Calculated properties

C18H32MnN2O8P2 (P-1), (111) surface, ending in half a plane of H over H by r²SCAN+rVV10 => out-of-plane displacement of outer hydrogen atoms (positive away from the slab centre) 0.06 Å
orthorhombic intermetallic PrPt (001) (Cmcm), PrPt termination above PrPt by r²SCAN => out-of-plane displacement of outer praseodymium atoms (positive away from the slab centre) -0.07 Å, out-of-plane displacement of outer platinum atoms (positive away from the slab centre) -0.15 Å